DFT results

gas-phase oxidative addition MoCp2 + SiH2Cl2 → Mo(SiH2Cl)Cp2Cl by r2SCAN-D4//ωB97X-D3(BJ) (remark: the same calculation in ωB97M-V missed its lab check on activation energies; spin-contaminated) -> ΔH‡ (298 K, singlet path, vs. separated reactants) 29.3 kJ/mol